Computed values

Calculations on a pair made of aluminum at the silicon position and antisite silicon on the hafnium sublattice (Al_{Si}–Si_{Hf}) in zircon-type hafnium silicate (charge -2, spin 1/2, about C1 symmetry, nucleus: O with 1 Si at 1.59 Å and 1 Hf at 2.07 Å, 2.75 Å from the atom with the most spin) with DD-PBE0 on HSE06 geometries yield a ¹⁷O isotropic hyperfine coupling constant of -53.5 MHz, an electron–nuclear dipolar coupling constant T for ¹⁷O (A∥ = A_iso + 2T) of -4.46 MHz, a ¹⁷O nuclear quadrupole coupling e²Qq/h of -2.71 MHz and a Voronoi spin population of the atom of 0.048 electrons. With hybrid DFT (HSE06), we obtain for a Si vacancy near the interface of SiO2 on relaxed Si0.25Ge0.75(001) (8.0 Å into the Si0.25Ge0.75 from interface 1, at a site bonded to 3 Ge + 1 Si, Fermi level at the VBM of Si0.25Ge0.75, against Si) (remark: one site in one model; includes a wider rearrangement of the stack; the carrier is trapped on other atoms nearby; not converged with the cell's size; not checked against measurements) an E_form(q = +1) of 3.41 eV. Calculations on a rhenium interstitial defect (Re_{i}) in dititanium nitride (#136) with DFT (r2SCAN) (remark: not checked against measurements; a lower, disordered structure isn't counted) yield a solution energy of Re relative to bulk Re of 6.02 eV. Calculations on H interstitial in amorphous Ga-Sn-Zn-O (Ga:Sn:Zn = 1:2:4) (mean over sites) with HSE06 (relaxed in HSE06) + transition-state theory with r²SCAN prefactors (remark: a learned potential made the glass; not checked against measurements; a larger cell would probably lower r2SCAN's barrier at some sites) yield a log10 hopping rate [s⁻¹], metal-bound H to OH, lowest-E_a hop, charge state -1, 100 °C of 2.7, a log10 hopping rate [s⁻¹], metal-bound H to OH, lowest-E_a hop, charge state -1, 250 °C of 5.7 and a log10 hopping rate [s⁻¹], metal-bound H to OH, lowest-E_a hop, charge state -1, 400 °C of 7.5. With r²SCAN with HSE06 band edges, we obtain for bismuth at the titanium position (Bi_{Ti}) in tetragonal perovskite lead titanate (in the growth that favours it most, with chemical potentials relative to the elements of -1.58 eV for Bi and -8.05 eV for Ti) (remark: not converged with the cell's size; not checked against measurements) a defect formation energy ΔH_D,q (q = +1, E_F = E_V) of 0.78 eV, a defect formation energy ΔH_D,q (q = -1, E_F = E_V) of 2.47 eV and a midgap formation energy of 0.94 eV. Calculations on the reaction RhCl3* → RhCl2* + Cl* on Al/Rh-terminated RhAl(110) precovered with 5.9 Cl per nm² (1.01 nm² cell) with RPBE//rev-vdW-DF2 (remark: the saddle has no imaginary mode on a rigid slab) yield a change in apparent activation energy relative to the clean surface, both measured from the gas phase of 1.85 eV. With hybrid DFT (HSE06), we obtain for polar orthorhombic (Pca21) Hf0.5Zr0.5O2 with Pr on 12.5% of the cation sites and compensating vacancies on 3.12% of the O sites (stress-free, one quasi-random Hf14Zr14Pr4O62 cell) (remark: not checked against measurements) a mean electronic dielectric constant of 4.44. Calculations on the surface reaction MoO2Br2* + SiH3* → MoO2Br* + SiH3Br* on the mixed Mo/Si-terminated (110) surface of tetragonal MoSi2 with rev-vdW-DF2 (remark: this method missed its lab check; close to its periodic image, so may depend on the cell's size) yield an activation energy relative to the separately adsorbed reactants of 0.66 eV. With RPBE on r²SCAN geometries, we obtain for Mn on Ti's site in TiSi2 (Cmcm) (rich limits set by the pure elements or spontaneous vacancies, ignoring other compounds) (remark: not checked against measurements) a dissolution energy of Mn from bulk Mn (Ti-rich) of 1.69 eV and a dissolution energy of Mn from bulk Mn (Si-rich) of 0.31 eV. With ωB97M-V/SMD//B3LYP-D4, we obtain for the Ge–Sn oxidation reaction between HO2⁻ and the GeF3–SnH3 molecular cluster model of GeSn in aqueous solution (3 further explicit waters, etchant at 1 mol/L, multistep oxidation) (remark: this method missed its lab check) a complexation free energy at 25 °C (reactant complex minus separated reactants) of 54.4 kJ mol⁻¹, a free-energy difference at 25 °C (first intermediate, an adduct, minus separated reactants) of 22.8 kJ mol⁻¹, a free energy of intermediate 2 (an adduct) with respect to the isolated reactants at 25 °C of -20.0 kJ mol⁻¹, a ΔG‡ for Ge-O bond cleavage via TS3 measured from the separated reactants at 25 °C of -19.0 kJ mol⁻¹, a Gibbs free energy of the third intermediate (adduct) relative to the separated reactants at 25 °C of -35.1 kJ mol⁻¹ and a Gibbs energy of the fourth transition state relative to the separated reactants (Sn-O forms, Ge-Sn breaks and Ge-O breaks, 25 °C) of 17.8 kJ/mol. Calculations on Ta on Al's site in wurtzite AlN (P63mc) (charge 0, spin 1, about C3v symmetry, nucleus: Al with 4 N at 1.89 to 1.97 Å, 4.62 Å from the atom with the most spin) with hybrid DFT (HSE06) (remark: the isotropic part lacks core polarization) yield a smallest-magnitude principal value of the ²⁷Al hyperfine tensor of -1.58 MHz, an aluminum-27 A-tensor principal value ranked second by magnitude of -1.58 MHz and a ²⁷Al principal hyperfine constant A_ii (largest in magnitude) of -1.73 MHz. Calculations on gaseous BF3(OH2) (name: aquatrifluoroboron) with binary-encounter-Bethe (BEB) theory on G0W0 levels//ωB97X-D3(BJ) (remark: not checked against measurements) yield a 200 eV total electron ionisation (EI) cross-section of 6.72 Å², a 500 eV total electron ionisation (EI) cross-section of 4.44 Å² and a 1000 eV total electron ionisation (EI) cross-section of 2.82 Å².